First-principles data

r²SCAN+rVV10 predicts that a cubic InAs(110)/tetragonal CuGaSe<sub>2</sub>(101) stack has a W<sub>sep</sub> of 0.704 J/m2, a minimum interfacial distance of 2.29 Å and a dipole-induced potential shift at the interface of -0.166 eV.
r²SCAN+rVV10 predicts that I4/mmm CaO2(001) on P212121 Ag2GeO3(001) has a W<sub>sep</sub> of 0.752 J/m2, a minimum interfacial distance of 2.25 Å and a dipole-induced potential shift at the interface of -1.27 eV.
r²SCAN+rVV10 predicts that a tetragonal TaO<sub>2</sub>(100)/orthorhombic GeSe(100) stack (remark: this method failed a lab check: work of separation) has a W<sub>sep</sub> of 0.392 J/m2.
r²SCAN+rVV10 gives a tetragonal CuMnAs(100)/rhombohedral Sb<sub>2</sub>Te<sub>3</sub>(0001) stack (remark: this method failed a lab check: work of separation) a W<sub>sep</sub> of 0.794 J/m2.
G0W0@r²SCAN gives AlF3 in P4/nmm a theoretical lowest direct G₀W₀ quasiparticle gap including SOC of 13.30 eV and a theoretical E<sub>g</sub>,dir − E<sub>g</sub> (G0W0+SOC) of 0.00 eV.
dielectric-dependent PBE0 predicts that amorphous HfTiO<sub>4</sub> deposited on 4H-SiC (remark: a learned potential made the glass) has a theoretical forbidden gap width of the dielectric of 5.13 eV.
r²SCAN+rVV10 with HSE06 band edges predicts that the hexagonal ScAl<sub>3</sub>C<sub>3</sub>(0001)/cubic ZnGa<sub>2</sub>O<sub>4</sub>(111) interface has a valence band offset (ScAl<sub>3</sub>C<sub>3</sub> relative to ZnGa<sub>2</sub>O<sub>4</sub>) of 4.27 eV and a conduction band offset (ScAl<sub>3</sub>C<sub>3</sub> relative to ZnGa<sub>2</sub>O<sub>4</sub>) of 0.576 eV.
r²SCAN+rVV10 gives P63/mmc Ti2AlN(0001) on Fm-3m MgO(100) a minimum interfacial distance of 2.42 Å and a dipole-induced potential shift at the interface of 2.75 eV.